DFT results

- C₁₂H₁₈N₄O₂ [C2/c, No. 15]: r2SCAN+rVV10 average Bader volume of C 8.5 Å³, average Bader volume of H 5.6 Å³, average Bader volume of O 16.3 Å³, average Bader volume of N 13.1 Å³
- ZrOSe [P4/nmm, No. 129]: r2SCAN average Bader volume of Zr 11.3 Å³, average Bader volume of O 10.6 Å³, average Bader volume of Se 23.2 Å³
- Zr₃Fe₂Ir [P4/mmm, No. 123]: r2SCAN average Bader volume of Zr 14.0 Å³, average Bader volume of Fe 18.2 Å³, average Bader volume of Ir 23.2 Å³
- ordered Zr₀.₅Ti₀.₅N [I4₁/amd, No. 141]: r2SCAN average Bader volume of Zr 10.7 Å³, average Bader volume of Ti 8.5 Å³, average Bader volume of N 12.2 Å³